{"formula": "orthorhombic CdYbNa2Sb2", "sg": "Pmc21, #26", "xc": "r2SCAN+rVV10", "band-gap shift per unit pressure [meV/GPa]": -20.3, "calculated derivative of the band gap with respect to ln V [eV]": 0.72, "calculated dE_g^dir/d ln V [eV]": -0.33, "bulk modulus [GPa]": 35.5}
{"formula": "tetragonal SrSeO4", "sg": "I41/amd, #141", "xc": "r2SCAN meta-GGA", "band-gap shift per unit pressure [meV/GPa]": 53.2, "calculated derivative of the band gap with respect to ln V [eV]": -3.41, "calculated dE_g^dir/d ln V [eV]": -3.41, "bulk modulus [GPa]": 64.0}
{"formula": "AuTeCl7", "sg": "P-1", "xc": "r2SCAN+rVV10", "band-gap shift per unit pressure [meV/GPa]": 9.2, "calculated derivative of the band gap with respect to ln V [eV]": -0.09, "calculated dE_g^dir/d ln V [eV]": 0.03, "bulk modulus [GPa]": 10.0}
{"formula": "monoclinic C8H14K2O12", "sg": "P21/c, #14", "xc": "r2SCAN+rVV10", "band-gap shift per unit pressure [meV/GPa]": 13.7, "calculated derivative of the band gap with respect to ln V [eV]": -0.30, "calculated dE_g^dir/d ln V [eV]": -0.59, "bulk modulus [GPa]": 21.9}
{"formula": "monoclinic Sn3Zn2O8", "sg": "C2/m, #12", "xc": "r2SCAN meta-GGA", "band-gap shift per unit pressure [meV/GPa]": 34.6, "calculated derivative of the band gap with respect to ln V [eV]": -4.40, "calculated dE_g^dir/d ln V [eV]": -3.93, "bulk modulus [GPa]": 127}
{"formula": "LiBiPd2O4", "sg": "P4/nmm", "xc": "r2SCAN meta-GGA", "band-gap shift per unit pressure [meV/GPa]": -27.2, "calculated derivative of the band gap with respect to ln V [eV]": 2.21, "calculated dE_g^dir/d ln V [eV]": 1.00, "bulk modulus [GPa]": 81.4}
{"formula": "triclinic C4H12Cu3Mo2N2O10", "sg": "P-1, #2", "xc": "r2SCAN+U+rVV10", "band-gap shift per unit pressure [meV/GPa]": -42.1, "calculated derivative of the band gap with respect to ln V [eV]": 2.17, "calculated dE_g^dir/d ln V [eV]": 2.26, "volume scaling exponent of the magnetic moment": 0.05, "bulk modulus [GPa]": 51.4}
{"formula": "BiMg2RhO6", "sg": "R3", "xc": "r2SCAN meta-GGA", "band-gap shift per unit pressure [meV/GPa]": 16.1, "calculated derivative of the band gap with respect to ln V [eV]": -2.58, "calculated dE_g^dir/d ln V [eV]": -2.44, "bulk modulus [GPa]": 160}
{"formula": "monoclinic C5H13Cl3N2Zn", "sg": "P21, #4", "xc": "r2SCAN+rVV10", "band-gap shift per unit pressure [meV/GPa]": 110, "calculated derivative of the band gap with respect to ln V [eV]": -1.61, "calculated dE_g^dir/d ln V [eV]": -1.76, "bulk modulus [GPa]": 14.7}
{"formula": "Na3RhCl6", "sg": "P-31c", "xc": "r2SCAN meta-GGA", "band-gap shift per unit pressure [meV/GPa]": 0.4, "calculated derivative of the band gap with respect to ln V [eV]": -0.01, "calculated dE_g^dir/d ln V [eV]": -0.04, "bulk modulus [GPa]": 22.9}
{"formula": "Sr2P2O7", "sg": "Pnma", "xc": "r2SCAN meta-GGA", "band-gap shift per unit pressure [meV/GPa]": 52.2, "calculated derivative of the band gap with respect to ln V [eV]": -3.55, "calculated dE_g^dir/d ln V [eV]": -3.55, "bulk modulus [GPa]": 68.1}
{"formula": "hexagonal PdBaNaH3", "sg": "P63/mmc, #194", "xc": "r2SCAN meta-GGA", "band-gap shift per unit pressure [meV/GPa]": 27.6, "calculated derivative of the band gap with respect to ln V [eV]": -1.06, "calculated dE_g^dir/d ln V [eV]": -1.35, "bulk modulus [GPa]": 38.3}
{"formula": "CaAl2Sb2O7", "sg": "R32", "xc": "r2SCAN meta-GGA", "band-gap shift per unit pressure [meV/GPa]": -41.8, "calculated derivative of the band gap with respect to ln V [eV]": 2.80, "calculated dE_g^dir/d ln V [eV]": 1.47, "bulk modulus [GPa]": 66.9}
{"formula": "tetragonal Hg2CuBS4", "sg": "I-4, #82", "xc": "r2SCAN meta-GGA", "band-gap shift per unit pressure [meV/GPa]": 40.1, "calculated derivative of the band gap with respect to ln V [eV]": -3.23, "calculated dE_g^dir/d ln V [eV]": -3.23, "bulk modulus [GPa]": 80.6}
{"formula": "hexagonal AlTe", "sg": "P63/mmc, #194", "xc": "r2SCAN+rVV10", "band-gap shift per unit pressure [meV/GPa]": -266, "calculated derivative of the band gap with respect to ln V [eV]": 5.92, "calculated dE_g^dir/d ln V [eV]": -0.67, "bulk modulus [GPa]": 22.2}
{"formula": "SrAl4O7", "sg": "C2/c", "xc": "r2SCAN meta-GGA", "band-gap shift per unit pressure [meV/GPa]": 48.7, "calculated derivative of the band gap with respect to ln V [eV]": -5.52, "calculated dE_g^dir/d ln V [eV]": -5.52, "bulk modulus [GPa]": 113}